Calculated properties

| Formula | Method | Remark | Distance to the nearest Hf atom at the step's foot [Å] | Absolute value of the Hirshfeld magnetic moment at the step's foot [μ_B] |
|---|---|---|---|---|
| a single Ti adatom at a B step (with a triangular microfacet) of Hf(0001) | DFT-PBEsol | functionals disagree on its spin | 2.66 | 0.00 |